First-principles data

Si-doped Σ9 (114)[1-10] symmetric tilt grain boundary of fcc Ir, one solute atom per 1.25 nm² by PBEsol (remark: the same calculation in r2SCAN missed its lab check) -> segregation energy from a substitutional site in bulk Ir (negative if bound) (most stable site) -0.89 eV